Calculations on the band of the O-H stretch of OH bonded to Si (one mode per cell) at the reacting site after the step O-HfI3* + H → O-HfI2* + HI (earlier: HfI4 binds at O-H and loses I as HI) on α-cristobalite SiO2(101) with 4.9 single silanols per nm² (1.6 nm² cell) with PBEsol (remark: such values missed their lab check in r2SCAN+rVV10; the product may have lower forms) yield a harmonic frequency ω of 3695 cm^-1.
Calculations on a K dopant on an Al site (K_{Al}) in AlN (charge +1, spin 3/2, about C3v symmetry, nucleus: Al with 4 N at 1.86 to 1.91 Å, 1.91 Å from the atom with the most spin, mean of 3 alike) with HSE06 (remark: a state with opposed spins is lower; the ground state is unsure; the isotropic part lacks core polarization) yield a ²⁷Al isotropic hyperfine coupling constant of -7.59 MHz and a ²⁷Al dipolar hyperfine coupling b (A∥ = a_iso + 2b) of 0.25 MHz.
Calculations on Ir(CH₂CHCHCH)* → Ir* + CH₂CHCHCH* on the Ir(100) surface with r²SCAN+rVV10//rev-vdW-DF2 (remark: this method puts whole depositions too far uphill) yield a reaction energy with each species adsorbed separately of -0.21 eV.
Calculations on a Ga atom (bonded to 5 O; to 6 O without the defect; 3.79 Å from the defect) at an O vacancy holding one H (charge +1; as H on metal; the missing O was bonded to 1 In, 1 Ga and 1 Zn; nearest metals Ga at 1.9 Å, In at 2.2 Å, Zn at 2.2 Å, Ga at 3.4 Å and Ga at 3.6 Å) in non-crystalline In–Ga–Zn oxide with [In]:[Ga]:[Zn] = 1:4:1 with LAK on r²SCAN geometries (remark: such values missed their lab check; a learned potential made the glass) yield a C_Q (e²qQ/h) of ⁷¹Ga of -20.9 MHz.
With r²SCAN on HSE06 geometries, we obtain for a Mn dopant on a Ga site neighboring a Be dopant on a Ga site (Mn_{Ga}–Be_{Ga}) in GaN (charge -1, spin 2, about Cs symmetry, nucleus: Mn with 4 N at 1.92 to 2.04 Å, part of the defect and with the most spin) a Voronoi spin population of the atom of 3.732 electrons.
Calculations on an Ir dopant on a Be site (Ir_{Be}) in wurtzite BeO (space group P6₃mc) with HSE06 yield a nearest-neighbour Ir–O distance, charge state 0 of 2.02 Å, a Δr(Ir) from the lattice site, q = 0 of 0.01 Å, a nearest-neighbour Ir–O distance, charge state -1 of 1.96 Å, a Δr(Ir) from the lattice site, q = -1 of 0.32 Å, a nearest-neighbour Ir–O distance, charge state -2 of 1.96 Å and a Δr(Ir) from the lattice site, q = -2 of 0.64 Å.
Calculations on the reaction CH2CCHCHCHCCH* → CHCCHCHCHCCH* + H* on Rh(100) with harmonic transition-state theory on RPBE//rev-vdW-DF2 yield a log10 kf(200 °C) in s⁻¹ of 10.9, a log10 kf(300 °C) in s⁻¹ of 11.3, a log10 kf(400 °C) in s⁻¹ of 11.6, a log10 of the reverse rate coefficient in s⁻¹ per surface site at 300 °C, for unit coverages of the reacting species of 7.1 and a reactive sticking coefficient at 300 °C (log10) of 0.0.
With HSE06, we obtain for the C interstitial neighboring a Zn substitutional (Cᵢ–Zn_{Si}) in Si (overall spin moment 1 μB when the defect charge is -1, 0 μB when it is -2, metastable arrangement when it is -1) (remark: the same atoms are lower as another defect; such energies were too low in their lab check) a vertical optical transition energy for electron ionization at q = -2 of 0.24 eV, a vertical emission energy for radiative hole capture at charge state -2 of 0.90 eV and a vertical optical ionization energy, hole to the valence band, initial charge state -1 of 1.10 eV.
Calculations on the gas-phase formation of MoO₂ClF and TiCl₃F from MoO₂F₂ and TiCl₄ via ligand exchange with PBE0-D3(BJ)//ωB97X-D3(BJ) (remark: not checked against measurements; DFT didn't confirm the whole path; a lower saddle may exist) yield a TS enthalpy at 298 K relative to separated reactants (singlet pathway, step 2 of 2) of -14.6 kJ/mol.
Calculations on the reaction Ru(hfac)2(CO)2* → Ru(CF3C(O)CC(CF3)O)(hfac)(CO)2* + H* on Ru(0001) precovered with 12.6 Si per nm² (1.59 nm² cell, hfac: hexafluoroacetylacetonate) with r²SCAN+rVV10//rev-vdW-DF2 (remark: the same calculation in rev-vdW-DF2 missed its lab check on clean surfaces' barriers; the layer has a lower arrangement that the search missed; the layer rearranges into a lower form than its reference; the search may have missed a lower arrangement of the layer) yield an ETS relative to the gas-phase reactant of -1.25 eV.
Calculations on a surface Ti atom (bonded to 5 N, and to Ga of the adsorbate; level with the adsorbate-free surface's top heavy atom) beside the adsorbed product of the step GaMe3 → GaMe2* + Me* on bare TiN (100) substrate (at a coverage of 0.86/nm²) with RPBE ΔSCF on r²SCAN+rVV10 geometries (remark: its lab check passed, but had no case like this; the program warned about the relaxation's electronic state; its calibration, in a metal, may not carry over; the product may have lower forms) yield an EB(Ti 2p3/2) (EF = 0, calibrated to one experimental line) of 454.71 eV.
With PBEsol, we obtain for a single Mn adatom at a square-microfacet (A-type) step on the Au(111) surface (remark: the same calculation in r2SCAN+rVV10 missed its lab check on metal adatoms) an adatom adsorption energy at the lower step edge, referenced to the isolated atom (negative if bound) of -3.927 eV.
With LAK on r²SCAN geometries, we obtain for an O atom (bonded to 2 In and 2 Zn; 3.06 Å from the defect) at an O vacancy (charge 0; the missing O was bonded to 2 In and 2 Zn; nearest metals Zn at 2.1 Å, Zn at 2.2 Å, In at 2.3 Å, In at 2.6 Å and Zn at 3.3 Å) in amorphous In-Zn oxide (In:Zn = 1:2) (remark: such values missed their lab check; a learned potential made the glass) a ¹⁷O C_Q of -1.59 MHz.
With r²SCAN on HSE06 geometries, we obtain for the Al vacancy neighboring a Hf dopant on an Al site (V_{Al}–Hf_{Al}) in θ-Al₂O₃ (space group C2/m) (charge 0, spin 1, on the Al site with 4 O at a mean 1.77 Å and the Al site with 4 O at a mean 1.77 Å, about Cs symmetry, nucleus: Hf with 6 O at 1.83 to 2.28 Å, part of the defect, 3.36 Å from the atom with the most spin) (remark: the ground state is unsure) a Voronoi spin population of the atom of -0.001 electrons.
With r2SCAN, we obtain for an O atom (bonded to 1 In and 2 Ga; to 2 In and 2 Ga without the defect; 2.60 Å from the defect) at an O vacancy (charge +2; the missing O was bonded to 1 In, 2 Ga and 1 Zn; nearest metals Zn at 2.2 Å, Ga at 2.3 Å, Ga at 2.4 Å, In at 2.5 Å and Zn at 3.4 Å) in amorphous In-Ga-Zn oxide (In:Ga:Zn = 3:1:2) (remark: not checked against measurements; a learned potential made the glass; without the cell's charged background, about 0.2 eV higher per unit of positive charge; with the core hole its sign may differ) an O 1s binding energy shift without final-state effects, relative to the O average in the defect-free film of 0.54 eV and a change in the atom's initial-state O 1s binding energy on introducing the defect of 0.15 eV.
With r2SCAN, we obtain for an O atom (neighbours In at 2.07 Å (which has 5 O), In at 2.13 Å (5 O), In at 2.17 Å (5 O), In at 2.42 Å (6 O); 3.99 Å from the defect) at an O vacancy (charge +2; the missing O was bonded to 2 In and 1 Zn; nearest metals Zn at 1.5 Å, In at 2.1 Å, Zn at 2.7 Å, In at 2.9 Å and Zn at 3.1 Å) in non-crystalline In-Zn oxide of metal composition In:Zn = 2:1 (remark: such values missed their lab check; a learned potential made the glass) a ¹⁷O C_Q of 2.83 MHz and a ηQ of 0.52.